First-principles data

- uncharged aqueous species [Sn(NO3)(OH)3(H2O)2], octahedral, singlet, ligand bound by 1 O; ligand, in any protonation state: nitrate: ωB97M-V/SMD//B3LYP-D4 with no outer waters Wiberg bond index (WBI) for Sn–O(ligand) 0.35, lowest Sn–OH Wiberg bond index 0.63, maximum Sn–OH Wiberg bond index 0.65, minimum Sn–water Wiberg bond order 0.29, highest WBI among the Sn–H2O bonds 0.30